DFT-HSE06 predicts that a (11-20) slab of PbVAsO<sub>6</sub> [P312, no. 149] (5.0 Å film) has a nearest-neighbor distance averaged over all atoms of 1.729 angstrom, a film thickness (nucleus to nucleus) of 5.982 angstrom and a closest atom–atom distance of 1.554 angstrom. DFT-HSE06 gives neutral antisite mercury on the cadmium sublattice (site 4 of 4) in MgCd<sub>4</sub>Hg<sub>3</sub>S<sub>8</sub> [P3m1, no. 156] (48-atom cell, from the pure elements) (remark: doubtful: it includes the strain energy of another functional's geometry) a defect formation enthalpy ΔH<sub>f</sub> of 1.1 eV. PET-MAD-S 1.6 (machine-learned potential) gives Mg<sub>4</sub>Au<sub>2</sub>Sn [R-3m, no. 166] a G<sub>Hill</sub> of 20.49 GPa, an E<sub>Hill</sub> of 55.38 GPa, an elastic stiffness c11 of 102.0 GPa, an elastic stiffness c12 of 60.43 GPa, an elastic stiffness c13 of 41.78 GPa and an elastic stiffness c33 of 78.94 GPa. r²SCAN+rVV10 gives the (100) surface of beta-BiFeO3 [Pnma] (8.3 Å film) (remark: not the ground state) an ionisation energy of 5.3 eV. HSE03 gives a (100) slab of Hf<sub>2</sub>TiCrN<sub>4</sub> [I-4m2, no. 119] (8.8 Å film) a mean density of states in a window of roughly ±0.2 eV centred on E<sub>F</sub> of 0.165 states/eV per atom, an electron spin polarization in an energy window around E<sub>F</sub> of -6.50 % and a largest local magnetic moment (spin contribution) of 3.213 μB. DFT-r2SCAN predicts that a (100) slab of Ag<sub>2</sub>H<sub>2</sub>F<sub>5</sub> [Immm, no. 71] (7.1 Å film) has a film thickness (nucleus to nucleus) of 5.458 angstrom and a closest atom–atom distance of 0.988 angstrom. DFT-HSE06 gives a (100) slab of Na<sub>2</sub>TlPO<sub>4</sub> [I-42m, no. 121] (8.4 Å film) a calculated lowest direct bandgap of 3.200 eV. r²SCAN+rVV10+SOC gives MgIn<sub>2</sub>As<sub>2</sub> [P6<sub>3</sub>/mmc, no. 194] a mean density of states in a window of roughly ±0.2 eV centred on E<sub>F</sub> of 0.056 states/eV per atom.